DFT results

Cu3Mg2Ge [P63/mmc], nickel replacing copper (Ni(Cu)), 1-in-18 replacement by WC => density of states within about 0.4 eV of the Fermi level 0.225 states/eV per atom
In9Mg2Sr [P4/mmm] by optPBE-vdW (remark: doubtful) => density of states within about 0.4 eV of the Fermi level 0.443 states/eV per atom